When the band of the antisymmetric C-H stretch of CH2 bonded to C and Zn (mixed with the antisymmetric C-H stretch of CH3 bonded to C; one mode per cell) at the reacting site after the step Hf-O-H* + ZnEt2 → Hf-O-ZnEt* + C2H6 (earlier: HfCl4 binds at O-H and loses Cl as HCl, then H2O replaces the grafted group's Cl with OH, releasing HCl (three times)) on α-cristobalite SiO<sub>2</sub>(101) with a single-silanol density of 4.9 nm⁻² (1.6 nm² cell) is calculated with PBEsol (remark: another conformer than in r2SCAN+rVV10; the product may have lower forms), the ⟨d⟩ of the stretching bonds is 1.105 Å.